Calculated properties

oxidation of the Ge–Sn linkage in the GeSn model compound Ge(OH)3–SnH3 with AcOOH in H2O, microsolvated by 3 additional H2O, c(etchant) = 1 mol/L, oxidation in multiple steps | PBE0-D3(BJ)/SMD//B3LYP-D4 (remark: this method missed its lab check; the change with temperature is unreliable) | log10 of the Eyring rate per bond in s⁻¹ (80 °C, 1 mol/L of etchant): -1.0
2H-moly disulfide, Re–C defect pair (Re_Mo–C_S), 2H phase, at the experimental lattice parameters, q = -1 | r²SCAN | Bader charge of Mo (mean over 2 atoms 2.4 Å from the defect's centre): 1.32 e | Bader charge of S (one atom 2.4 Å from the defect's centre): -0.58 e | Bader charge of S (mean over 2 atoms 2.6 Å from the defect's centre): -0.60 e | Bader charge of S (mean over 2 atoms 3.2 Å from the defect's centre): -0.61 e | Bader charge of Mo (mean over 2 atoms 3.3 Å from the defect's centre): 1.28 e | Bader charge of S (mean over 2 atoms 3.4 Å from the defect's centre): -0.65 e
amorphous indium gallium zinc oxide with an atomic ratio of In:Ga:Zn = 1:4:1, Ga atom (bonded to 5 O; 2.99 Å from the defect) at an O vacancy holding one H (charge -1; as H on metal; the missing O was bonded to 3 Ga and 1 Zn; nearest metals Ga at 1.5 Å, Ga at 1.8 Å, Zn at 2.2 Å, Ga at 2.4 Å and Zn at 3.4 Å) | r²SCAN (remark: such values missed their lab check; a learned potential made the glass; it may ionize in a larger cell; metals trap two of the electrons, and in HSE06 such forms are almost never as stable as charge +1) | quadrupole coupling C_Q of ⁷¹Ga: 13.9 MHz | field-gradient asymmetry η: 0.70
reaction Ru(CH2CHCHCH2)(PhEt)* → Ru(CH2CHCHCH)(PhEt)* + H* on Ru(0001) precovered with 7.5 NH per nm², 1.59 nm² cell, PhEt: ethylbenzene | harmonic transition-state theory on RPBE//rev-vdW-DF2 (remark: an adsorbate's ring lies on the surface, and has nearly left its metal; the layer has a lower arrangement that the search missed; the barrier may be far too high, as the path may not begin at the reactant's lowest pose; may be too fast, as any rise to the separated fragments isn't counted; the reactant is unbound in this method, so this means little) | log10 of the forward rate constant in s⁻¹ (200 °C): 4.5 | log10 of the forward rate constant in s⁻¹ (300 °C): 6.1 | log10 of the forward rate constant in s⁻¹ (400 °C): 7.3
alpha-aluminum(III) oxide, Cu–Ga defect pair (Cu_i–Ga_Al), charge +2, spin 1/2, about C1 symmetry, nucleus: O with 1 Cu at 1.91 Å and 4 Al at 1.91 to 2.09 Å, 1.91 Å from the atom with the most spin | HSE06 | principal ¹⁷O hyperfine value (smallest in size): -21.5 MHz | principal ¹⁷O hyperfine value (middle in size): -21.6 MHz | principal ¹⁷O hyperfine value (largest in size): -70.4 MHz | core-polarization part of the isotropic ¹⁷O hyperfine coupling: 12.5 MHz
β-Si3N4(0001) passivated by 6.0 NH2 and 6.0 NH per nm², etch step (*N)2(*NH)SiF + HF(g) + NH3(g) → (*N)(*NH)SiF2 + *NH + NH3(g) (HF breaking the Si-N back bond (to *N), with NH3 as the proton's relay), 1.50 nm² slab cell | RPBE//r²SCAN+rVV10 (remark: not checked against measurements; a better way to the gas may need less) | desorption energy of the gaseous product: 0.03 eV
hydroxylated bixbyite-type Y2O3(111) (3.1 bridging OH nm⁻²), gain peak (mostly the umbrella of CH3 bonded to Si; the higher in wavenumber of 2 such) in the infrared difference spectrum (after less before, reacting groups only, field normal to the surface, 20 cm-1 line width) of the step O-H* + SiMe3(NMe2) → O-SiMe3* + HNMe2, 1.9 nm² per periodic cell | r²SCAN+rVV10 (remark: such values missed their lab check in r2SCAN+rVV10; the product may have lower forms) | harmonic wavenumber: 1274 cm-1
hydroxylated m-HfO2(-111) with terminal and bridging OH coverages of 2.3 and 2.3 nm⁻², O atom (in C12H27HfO3; bonded to C and Hf) of the adsorbed product of the step O-H* + Hf(OtBu)4 → O-Hf(OtBu)3* + tBuOH, coverage 0.76 × 10¹⁴ cm⁻² | r²SCAN ΔSCF on r²SCAN+rVV10 geometries (remark: not checked against measurements; the product may have lower forms) | core-level O 1s binding-energy shift (relative to O bonded to C and Hf in gaseous Hf(OtBu)4): -0.05 eV
gaseous MgCp(SH), name: (cyclopentadienyl)(sulfanyl)magnesium | binary-encounter-Bethe (BEB) theory on G0W0 levels//ωB97X-D3(BJ) (remark: not checked against measurements) | total electron-impact ionization cross section at 10 eV: 0.453 Å² | total electron-impact ionization cross section at 12 eV: 1.92 Å² | total electron-impact ionization cross section at 15 eV: 4.40 Å² | total electron-impact ionization cross section at 20 eV: 8.67 Å² | total electron-impact ionization cross section at 30 eV: 14.4 Å² | total electron-impact ionization cross section at 50 eV: 18.5 Å²
3C polytype of SiC (F-43m) with selenium substituting for 6.25% of the carbon at a dopant density of 3.0×10²¹ cm⁻³, periodic charge-neutral doping, pristine r2SCAN lattice constants, SOC not included | LAK on r²SCAN geometries (remark: not checked against measurements) | number of free electrons per dopant: 2
YAl3N4 in Cm, interstitial Li, an ordered alloy, with the pure elements as reservoirs | r²SCAN with HSE06 band edges (remark: a lower state may be missing; not checked against measurements) | formation energy with Fermi level in mid gap: -0.36 eV | most stable charge with Fermi level in mid gap: 1 e
complex of one oxygen vacancy and 2 fluorine atoms near the m-HfO2(001)/a-SiO2 interface, 2.0 Å deep in a-SiO2, measured from interface 1 | r²SCAN (remark: one site in one model; a nearby site is lower; a lower state of another sort isn't counted; not checked against measurements) | binding energy (positive if bound) relative to 2 free F atoms (charge 0 before and after): 12.23 eV | binding energy (positive if bound) relative to 2 free F atoms (Fermi level at the CBM of monoclinic HfO2): 12.23 eV